- Mg3In2AlP3Se3 (Pmn2_1): r²SCAN+rVV10 formation energy -0.91 eV/atom
- EuHg7GaP15 (Cm): r²SCAN+rVV10 (remark: the magnetic order is undecided) net magnetic moment 0.29 μB/atom
- CaLu2ZrS6 (C2/m): r2SCAN meta-GGA volume 24.8 Å³/atom
- MgTcSi62 (R3m): r²SCANh formation energy 0.05 eV/atom
- RbClO4 (P63mc): r²SCAN+rVV10 density 2.69 g/cm³, energy above competing phases 93 meV/atom, cohesive energy 2.94 eV/atom; vs lab value: RbClO4 (orthorhombic, Pnma): density 3.014 g/cm³ (single crystal)
- K2AgSbS3 (P213): r²SCAN+rVV10 net magnetic moment 0.00 μB/atom
- Sr7AuTa32O88 (C2): r2SCAN meta-GGA (remark: the magnetic order is undecided) largest atomic moment 0.40 μB, magnetisation 0.01 T
- LiTl5Ag4S10 (Pc): r²SCAN+rVV10 formation energy -0.31 eV/atom